Q: What does r2SCAN+rVV10 give for an isolated Mn atom adsorbed on 1L-WS2 at +1.5% biaxial strain (remark: may depend on the cell and k-mesh; functionals disagree on its spin)?
A: The shortest distance to an S atom at the most stable adsorption site is 2.51 Å, the height h at the preferred adsorption site, above the top atom of the clean surface is 1.66 Å, the Bader charge at the preferred adsorption site is 0.72 e and the unsigned Hirshfeld spin moment of the adatom in its ground-state adsorption site is 5.26 Bohr magnetons.